formula  space group  functional  calculated smallest valence-to-conduction band gap at the same k-point [eV]
tetragonal BiMgCs  P4/nmm  hybrid DFT (HSE06)  1.236